With HSE06+D3, we obtain for SiSeS (#14) a calculated band-gap energy of 3.54 eV.

Calculations on PON9 (#14) with GW (G0W0 from r²SCAN) yield a calculated band-gap energy of 7.86 eV.

With HSE06, we obtain for Sn3MnK2O8 (#160) a calculated band-gap energy of 2.22 eV.

As measured, Al2O3 (R-3c) has a band gap of 8.7 eV (α, single crystal). With GW (G0W0 from r²SCAN), we obtain for alpha-alumina (#167) a calculated band-gap energy of 9.64 eV.

With r²SCANh, we obtain for Sn3Ca4O10 (#64) a calculated band-gap energy of 4.11 eV.

With r²SCAN, we obtain for Y2O4 (#12) a calculated band-gap energy of 4.36 eV.

Calculations on MgCdSeS (P3m1) with HSE06 yield a calculated band-gap energy of 2.42 eV.

Calculations on Cd2PtO4 (Pbam) with an optimally tuned hybrid with spin-orbit coupling yield a calculated band-gap energy of 2.06 eV.